1. monoclinic Ga3Ni2Sr2 (space group C2/m, no. 12): DFT-r2SCAN states at the Fermi level per eV per atom of its element (Sr 4d) 0.37, states at the Fermi level per eV per atom of its element (Ni 3d) 0.46, states at the Fermi level per eV per atom of its element (Ga 4s) 0.029, states at the Fermi level per eV per atom of its element (Ga 4p) 0.34
2. orthorhombic Zr4BiTe3 (space group Pmmn, no. 59): r²SCAN+rVV10 states at the Fermi level per eV per atom of its element (Bi 6s) 0.011, states at the Fermi level per eV per atom of its element (Bi 6p) 0.13, states at the Fermi level per eV per atom of its element (Zr 4d) 1.00, states at the Fermi level per eV per atom of its element (Te 5s) 0.007, states at the Fermi level per eV per atom of its element (Te 5p) 0.098
3. Ti4VIr3 (space group Pmmm): DFT-r2SCAN states at the Fermi level per eV per atom of its element (Ti 3d) 0.47, states at the Fermi level per eV per atom of its element (V 3d) 0.69, states at the Fermi level per eV per atom of its element (Ir 5d) 0.40
4. monoclinic AlGa3Ni6 (space group P21/m, no. 11): DFT-r2SCAN states at the Fermi level per eV per atom of its element (Ni 3d) 0.70, states at the Fermi level per eV per atom of its element (Ga 4s) 0.049, states at the Fermi level per eV per atom of its element (Ga 4p) 0.26, states at the Fermi level per eV per atom of its element (Al 3p) 0.28
5. tetragonal RhVH (space group P4/mmm, no. 123): DFT-r2SCAN states at the Fermi level per eV per atom of its element (V 3d) 0.82, states at the Fermi level per eV per atom of its element (Rh 4d) 0.29, states at the Fermi level per eV per atom of its element (H 1s) 0.008
6. Ba2FeIr3O12 (space group R-3m): DFT-r2SCAN states at the Fermi level per eV per atom of its element (Ba 5d) 0.037, states at the Fermi level per eV per atom of its element (Fe 3d) 0.092, states at the Fermi level per eV per atom of its element (Ir 5d) 0.63, states at the Fermi level per eV per atom of its element (O 2p) 0.16
7. tetragonal CoFeLa2Si2 (space group P-4m2, no. 115): DFT-r2SCAN states at the Fermi level per eV per atom of its element (La 5d) 0.60, states at the Fermi level per eV per atom of its element (La 4f) 0.058, states at the Fermi level per eV per atom of its element (Fe 3d) 0.71, states at the Fermi level per eV per atom of its element (Co 3d) 0.19, states at the Fermi level per eV per atom of its element (Si 3p) 0.15
8. orthorhombic Ga2Sc5Sb2 (space group Cmce, no. 64): DFT-r2SCAN states at the Fermi level per eV per atom of its element (Sc 3d) 0.63, states at the Fermi level per eV per atom of its element (Ga 4s) 0.006, states at the Fermi level per eV per atom of its element (Ga 4p) 0.076, states at the Fermi level per eV per atom of its element (Sb 5s) 0.003, states at the Fermi level per eV per atom of its element (Sb 5p) 0.023